MgRhIrAl in F-43m by DFT (r2SCAN) => DOS at the Fermi level (SOC included) 0.25 per eV per atom, SOC-corrected cohesive energy 5.05 eV per atom